Simulation summary

compound	space group	functional	remark	result	measured
Ni-Be compound NiBe	#198	r²SCAN	-	total magnetic moment per atom 0.00 μB/atom	-
FePt2Cu	P4/mmm	r2SCAN+rVV10	-	total magnetic moment per atom 0.00 μB/atom	-
rubidium manganese scandium sulfide (RbMn2ScS4)	#67	r2SCAN+rVV10	-	density ρ 2.76 g/cc; energy relative to the most stable decomposition products 267 meV atom⁻¹; cohesive energy (E_coh) 4.35 eV per atom	-
CsFH2Na2	#71	HSE	-	theoretical energy gap 3.76 eV	-
lithium cadmium arsenide (Li6Cd3As4)	#160	r²SCAN	-	energy relative to the most stable decomposition products 20 meV atom⁻¹	-
CCr2GdSi2	#123	r²SCAN	-	bulk modulus B0 152 GPa	-
thallium bismuth telluride (TlBiTe2)	#166	r2SCAN+rVV10	-	heat of formation -0.34 eV per atom	-
rubidium manganese titanium oxide (RbMnTi2O6)	#12	r2SCAN+U+rVV10	-	total magnetic moment per atom 0.00 μB/atom	-
AgBaO6RuTi	#25	r²SCAN	-	theoretical energy gap 0.93 eV	-
RbBi2F7	P1	r²SCAN	-	heat of formation -2.69 eV per atom	-
AgFe3O6	P63/mcm	r2SCAN+U	the magnetic order is undecided	total magnetic moment per atom 0.70 μB/atom	-
cesium titanium vanadium fluoride (CsTiVF6)	#74	r²SCAN	-	density ρ 3.91 g/cc; energy relative to the most stable decomposition products -12 meV atom⁻¹; cohesive energy (E_coh) 5.08 eV per atom	-
barium iron oxide (BaFe2O6)	#162	r2SCAN+U	-	density ρ 4.73 g/cc; energy relative to the most stable decomposition products 87 meV atom⁻¹	-
BeCo2O4	Fd-3m	r²SCAN	-	bulk modulus B0 247 GPa	-
indium antimonide (InSb)	#205	GGA-PBEsol	-	density ρ 6.30 g/cc; DOS at EF 0.11 per eV per atom	InSb (F-43m): density = 5.775 g/cm³ (298 K)
ordered InTe0.5S0.5	#31	r2SCAN+rVV10	-	total magnetic moment per atom 0.00 μB/atom	-